First-principles data

| Crystal | Symmetry | Case | Method | Result |
|---|---|---|---|---|
| Pt3Cd3Sn2 | Pmm2 | +3% biaxial strain in the (001) plane | DFT (PBE) | a-axis length 3.532 Å; b-axis lattice constant 8.464 Å; lattice parameter c 5.746 Å; calculated density 11.21 g/cc; average nearest-neighbor distance 2.759 Å; shortest bond length from Pt to its first coordination sphere 2.651 Å |
| Ag₂CuSn | Pmn2₁ | (100)-plane biaxial strain: +0.8% | DFT (PBEsol) | cell volume per atom 17 A^3/atom |
| WMo₂ | Fmmm | (001)-plane biaxial strain: +0.75% | SevenNet-l3i5 (machine-learned potential) | frequency of the lowest Γ-point optical mode (negative values denote imaginary frequencies) 75.28 cm-1 |
| ordered Hf₀.₅Ti₀.₅O₂ | C2/m | ε_biax = +4.5% in the (001) plane, all other strains zero | SevenNet-l3i5 (machine-learned potential) | energy relative to the unstrained structure 58.99 meV per atom; mean biaxial stress (tension positive) 13.78 GPa |